Calculations on the gas-phase abstraction Ru(cymene)(chd) + OH → Ru(cyclo[C(CH(CH3)2)CHCHC(CH2)CHCH])(chd) + H2O (chd: 1,3-cyclohexadiene, cymene: p-cymene) with PBE0-D3(BJ)//ωB97X-D3(BJ) (remark: the same calculation in ωB97M-V missed its lab check on transition metals' reaction enthalpies) yield a H(products) − H(reactants) at 298 K of -110.9 kJ/mol. With rev-vdW-DF2, we obtain for the surface reaction cyclo[CH(SiI)CHCHCHCH](ads) → Cp(ads) + SiI(ads) on Si-terminated hexagonal MoSi<sub>2</sub>(10-11) (remark: the surface itself rearranges) a d<sub>TS</sub>(Si-C), breaking bond of 2.91 Å, an abs(ν<sub>imag</sub>) at the TS, rigid slab of 91 1/cm, a Bader charge on the adsorbate in the transition state (net) of -0.87 e and a zero-point vibrational energy correction to the forward reaction barrier of -0.03 eV. Calculations on an In atom (bonded to 5 O; 2.52 Å from the defect) at an O vacancy holding one H (charge +1; as H on metal; the missing O was bonded to 1 In and 2 Zn; nearest metals Zn at 1.5 Å, Zn at 1.6 Å, In at 2.5 Å, Ga at 2.9 Å and Zn at 3.4 Å) in amorphous InGaZnO4 of low density (5.53 g/cm³) with r2SCAN (remark: such values missed their lab check, which had only other elements; a learned potential made the glass) yield a ¹¹⁵In NMR quadrupolar coupling parameter C_Q of 149 MHz and a quadrupole asymmetry parameter η of 0.69. Calculations on the reaction [C4H9O3P]H* + HfCp2Me2 → [C4H9O3P]Hf(C5H5)2Me* + CH4 (HfCp2Me2 = bis(cyclopentadienyl)dimethylhafnium) at a full inhibitor layer of butylphosphonic acid (bound by BuPO3H2 + OH* → PC4H10O3* + H2O; 3.4 per nm²) on OH-terminated amorphous SiO<sub>2</sub> (4.1 OH nm⁻²) (surface cell area 1.45 nm²) with ωB97M-V//r2SCAN+rVV10 (remark: not checked against measurements; one patch of a glass that a learned potential made; the slab has a lower form) yield an E<sub>TS</sub> − E(separated reactants) of -0.17 eV, a barrier height measured from the adsorbed state of 0.81 eV, an energy of the adsorbed products relative to the separated reactants of -2.27 eV and a ΔE, separated reactants → separated products of -2.30 eV. Calculations on the reaction ZnEt2 → ZnEt* + Et* (ZnEt2 = diethylzinc) on pristine Mo(110) (surface cell area 1.12 nm²) with optB88-vdW//r2SCAN+rVV10 (remark: not checked against measurements) yield an energy of the adsorbed products relative to the separated reactants of -2.35 eV. With optB88-vdW//r2SCAN+rVV10, we obtain for the reaction [C6H5O]* + MoO2Cl2 → Cl* + [C6H5O]MoO2Cl at a full inhibitor layer of phenol (bound by phenol → C6H5O* + H*; 1.7 per nm²) on amorphous Si<sub>3</sub>N<sub>4</sub>, surface groups: 4.3 NH<sub>2</sub>/nm² + 4.3 NH/nm² (surface cell area 1.16 nm²) (remark: not checked against measurements; its edge-sharing tetrahedra may be unusually reactive; one patch of a glass that a learned potential made; the slab has a lower form) an E<sub>TS</sub> − E(separated reactants) of 0.62 eV, a barrier height measured from the adsorbed state of 2.01 eV, an energy of the adsorbed products relative to the separated reactants of -0.55 eV and a ΔE, separated reactants → separated products of 0.56 eV. With HSE06-D3(BJ)//r2SCAN+rVV10, we obtain for tricarbonyl(trimethylenemethane)ruthenium adsorbed on a full inhibitor layer of (dimethylamino)trimethylsilane (bound by SiMe3(NMe2) + H* → SiC3H9* + C2H7N; 3.4 per nm²), less one molecule per cell, on amorphous TiO2 with 4.1 OH per nm² (1.46 nm² cell) (remark: not checked against measurements; one patch of a glass that a learned potential made) a molecular ΔE<sub>ads</sub> (negative for binding) of -0.67 eV. With HSE06 (partly with r2SCAN force constants) + T-matrix and Boltzmann transport, we obtain for a Ca<sub>In</sub> center in InP (charge state -1, free-carrier scattering neglected, defect concentration 1 × 10²⁰ cm⁻³) (remark: the same calculation in r2SCAN missed its lab check on dopants that give free carriers; the defect's scattering is probably a little low) a mean phonon scattering rate at 0.5 THz due solely to defect-induced IFC changes of 0.12 ns⁻¹, a mean phonon scattering rate at 1 THz due solely to defect-induced IFC changes of 3.7 ns⁻¹, a mean phonon scattering rate at 1.5 THz due solely to defect-induced IFC changes of 120 ns⁻¹, a mean phonon scattering rate at 2 THz due solely to defect-induced IFC changes of 61 ns⁻¹ and a mean phonon scattering rate at 3 THz due solely to defect-induced IFC changes of 35 ns⁻¹. With r2SCAN-D4//ωB97X-D3(BJ), we obtain for the gas-phase dissociative ionization e⁻ + Si(vinyl) → Si⁺ + C2H3 + 2 e⁻ (remark: not checked against measurements) a thermochemical threshold E<sub>th</sub>(0 K) of 11.66 eV. Calculations on the reaction SiF4* → SiF3* + F* on Ir(211) with optB88-vdW//rev-vdW-DF2 (remark: not checked against measurements) yield a reaction energy E<sub>rxn</sub>, non-interacting separate adsorbates of -0.14 eV. With r2SCAN+rVV10, we obtain for a ferroelectric Pca2_1 Hf<sub>0.5</sub>Zr<sub>0.5</sub>O<sub>2</sub>(001) film sandwiched between Mo(110) electrodes under short-circuit conditions (8 cation planes thick, ordered alloy, bcc Mo strained to fit the film, abrupt single-domain model, polarization counted from cubic fluorite, with W in place of all the outermost cations and 1 O added for each outermost cation at its top interface, polarized away from the top interface) (remark: the same calculation in HSE06 missed its lab check; the film became distorted at an interface) a conduction-band offset from the electrode Fermi level (P away from the interface) of 2.24 eV, an electron Schottky barrier height with polarization pointing toward the interface of 1.47 eV, a p-type SBH (polarization away from the interface) of 2.39 eV and a p-type Schottky barrier with polarisation pointing towards the interface of 3.16 eV. With RPBE, we obtain for the (102)[010] symmetric tilt grain boundary in θ-CuAl2 (remark: not checked against measurements) a W<sub>sep</sub> of 1.84 J m-2. With ωB97X-D3(BJ), we obtain for the product complex of the gas-phase ligand exchange HfCl4 + Si2H6 → HfHCl3 + SiH3SiH2Cl (singlet) a r(Hf–Cl) of the scissile bond of 2.75 Å, a bond order (Mayer) of the Hf–Cl bond broken on going from reactants to products of 0.33, a r(Si–H) of the scissile bond of 2.42 Å, a bond order (Mayer) of the Si–H bond broken on going from reactants to products of 0.07, a Hf–H distance (bond formed in the reaction) of 1.87 Å and a bond order (Mayer) of the Hf–H bond formed on going from reactants to products of 0.77. Calculations on Os on W's site at the 1/2⟨111⟩ edge dislocation in W (Im-3m) (Burgers vector 1/2⟨111⟩, line along ⟨112⟩, glide plane (110), one defect per 7.7 Å of line) with PBEsol yield a distance between Os and its closest neighboring atom at the core of 2.48 Å, a q_Löwdin(Os) at the dislocation core of 0.23 e, a distance of the lowest-energy site from the dislocation core centre of 1.0 Å and an excess Voronoi cell volume at its preferred segregation site in the solute-free core of -2.8 %. Calculations on the reaction [C5H7O2]* + Mo(C6H6)2 → [C5H7O2]Mo(C6H6)* + C6H6 at a full inhibitor layer of acetylacetone (enol) (bound by Hacac → C5H7O2* + ½ H2; 3.4 per nm²) on clean (100) surface of TiN (A = 1.78 nm², P = 10 Pa) with transition-state theory on rev-vdW-DF2//r2SCAN+rVV10 (remark: not checked against measurements; a higher saddle may lie on the way; a spectator ligand has slipped on or left its metal; an unconfirmed saddle; with estimated vibrations) yield a log10 k<sub>r</sub> (reverse reaction, k<sub>r</sub> in s⁻¹) at 250 °C of -12.3. With r2SCAN+rVV10, we obtain for Hf<sub>0.5</sub>Zr<sub>0.5</sub>O<sub>2</sub>:Ga (Pca2₁, 6.25% cation-site substitution, 1.56% of O sites vacant for charge balance) (-2% biaxially strained (001) film, disorder represented by a single Hf<sub>15</sub>Zr<sub>15</sub>Ga<sub>2</sub>O<sub>63</sub> SQS, concerted polarization flip, polar and spacer layers exchanging roles) (remark: not checked against measurements) a ferroelectric switching barrier of 51.2 meV per formula unit, an energy offset of the reversed-polarization state from the starting state, without dopant migration of 29.2 meV per formula unit and a c-axis spontaneous polarization, half the polarization change on switching of 51.4 μC/cm².